r2SCAN+D3(BJ) gives cubic PdSrF6 in Fm-3m (remark: doubtful) an orientationally averaged effective hole mass (harmonic average) of 5.789 m_e. r²SCAN predicts that rhombohedral BaSiF6 (barium fluorosilicate) in R-3 (remark: doubtful) has an orientationally averaged effective hole mass (harmonic average) of 3.185 m_e. r²SCAN gives rhombohedral Ru3Ti2P2 in R3m an orientationally averaged effective hole mass (harmonic average) of 0.339 m_e. v2-sregTM predicts that half-Heusler PdZrGe has an orientationally averaged effective hole mass (harmonic average) of 0.514 m_e. LDA gives orthorhombic Al3GaTlAs5 in Imm2 an orientationally averaged effective hole mass (harmonic average) of 0.119 m_e. rMS-RPBEl predicts that rhombohedral ZnMgLi2N2 in R3m has an orientationally averaged effective hole mass (harmonic average) of 0.415 m_e. r²SCAN predicts that orthorhombic HgAg2SiO4 in Pmn2_1 (remark: doubtful: the gap is so narrow that the bands may be inverted) has an orientationally averaged effective hole mass (harmonic average) of 2.989 m_e. MGGAC predicts that MgZn3STe3 in Pmm2 (remark: doubtful) has an orientationally averaged effective hole mass (harmonic average) of 0.598 m_e. rev-vdW-DF2 gives orthorhombic SnNa2Br4 in Cmmm (remark: doubtful) an orientationally averaged effective hole mass (harmonic average) of 1.340 m_e. TASK predicts that tetragonal Al3GaIn4As8 in I-4m2 has an orientationally averaged effective hole mass (harmonic average) of 0.193 m_e. r²SCAN gives tetragonal Tl2Te5 in I4/m an orientationally averaged effective hole mass (harmonic average) of 0.302 m_e. GGA-PBEsol predicts that Rb3YI6 in R-3 has an orientationally averaged effective hole mass (harmonic average) of 0.918 m_e, a G_Hill of 2.99 GPa, a Hill Young's modulus E_H of 8.12 GPa, a c11 of 16.85 GPa and a c12 of 9.78 GPa. rVV10 predicts that monoclinic BiAs3S6 in P2_1/m has an orientationally averaged effective hole mass (harmonic average) of 0.890 m_e. GGA-PBEsol predicts that tetragonal BeCd4S5 in I-4m2 has an orientationally averaged effective hole mass (harmonic average) of 0.336 m_e, a G_Hill of 21.44 GPa, a Hill Young's modulus E_H of 58.08 GPa, a c11 of 97.14 GPa and a c12 of 38.58 GPa. GGA-PBEsol predicts that Zn2Sb2O7 in C2/m has an orientationally averaged effective hole mass (harmonic average) of 2.675 m_e, a G_Hill of 25.85 GPa, a Hill Young's modulus E_H of 69.59 GPa, a polycrystalline Poisson's ratio ν (Hill average) of 0.346 and a longitudinal sound velocity v_l (polycrystalline) of 4.633 km/s. r²SCAN gives BaSnS2 in Pm an orientationally averaged effective hole mass (harmonic average) of 0.376 m_e. rVV10 gives orthorhombic SnGeSTe in Pmn2_1 an orientationally averaged effective hole mass (harmonic average) of 0.289 m_e, a G_Hill of 11.90 GPa, a Hill Young's modulus E_H of 30.87 GPa, a highest Γ-point phonon frequency of the simulation cell of 248.9 cm^-1 and a polycrystalline Poisson's ratio ν (Hill average) of 0.297. r2SCAN+D3(BJ) gives monoclinic Zr2S3Se in C2/m an orientationally averaged effective hole mass (harmonic average) of 0.359 m_e. r²SCAN gives rhombohedral BiTlAu2Cl6 in R-3 (remark: doubtful: it relaxed to a cell whose proportions differ from the given one's by over 8%) an orientationally averaged effective hole mass (harmonic average) of 1.821 m_e and a highest Γ-point phonon frequency of the simulation cell of 266.5 cm^-1. r2SCAN+D3(BJ) gives tetragonal Cs2NaKSe2 in P4mm an orientationally averaged effective hole mass (harmonic average) of 1.703 m_e and a median of the optical transition energies of 5.419 eV. GGA-PBEsol gives monoclinic AgCuSiSe3 in P2_1 an orientationally averaged effective hole mass (harmonic average) of 0.701 m_e, a G_Hill of 21.89 GPa, a Hill Young's modulus E_H of 59.18 GPa, a highest Γ-point phonon frequency of the simulation cell of 425.8 cm^-1, a mixing energy relative to Cu2SiSe3 and Ag2SiSe3 in the Cmc21 structure of 2.221 meV per atom and a polycrystalline Poisson's ratio ν (Hill average) of 0.351. LDA gives In3AlP3Sb in R3m (remark: doubtful: the gap is so narrow that the bands may be inverted) an orientationally averaged effective hole mass (harmonic average) of 0.112 m_e. r²SCAN gives Ra3SrO4 in Cmmm an orientationally averaged effective hole mass (harmonic average) of 0.892 m_e. r²SCAN gives tetragonal Fe2PbS4 in I4/m an orientationally averaged effective hole mass (harmonic average) of 0.763 m_e and a maximum site-projected spin moment of 3.320 Bohr magnetons.